First-principles data

Crystal & System & Functional & Remark & Result \\
\hline
R-stacked 2L-WS$_{2}$ halfway along the sliding coordinate connecting the AbA BcB and AbA CaC states & in-plane lattice strained -1% along both axes, site letters run upward, cations lowercase and anions uppercase & HSE06-D3(BJ) on r2SCAN+rVV10 geometries & not checked against measurements; sensitive to the layer spacing, which this method didn't relax & total energy minus that of the AbA BcB stacking sequence 24.63 meV per unit cell \\
R-type MoS$_{2}$ homobilayer with AbA AbA stacking & in-plane lattice strained -1% along both axes, site letters run upward, cations lowercase and anions uppercase & LDA & not checked against measurements & total energy minus that of the AbA BcB stacking sequence 66.44 meV per unit cell; interlayer spacing d (between the facing atomic planes) 3.663 Å \\
a parallel bilayer of H-MoTe2 in AbA AbA stacking & at +2% biaxial strain, sites lettered from the bottom, anions in capitals & HSE06-D3(BJ) on r2SCAN+rVV10 geometries & not checked against measurements; sensitive to the layer spacing, which this method didn't relax & total energy minus that of the AbA BcB stacking sequence 192.33 meV per unit cell \\
bilayer of H-MoSTe (Te-Mo-S from the bottom) on WSe2 midway between AbA BcB and AbA CaC stacking & site letters run upward, cations lowercase and anions uppercase, layers constrained to equal in-plane lattice constants & rev-vdW-DF2 & not checked against measurements; sensitive to the choice of valence shells & total energy minus that of the AbA BcB stacking sequence 12.31 meV per unit cell; interlayer spacing d (between the facing atomic planes) 3.502 Å \\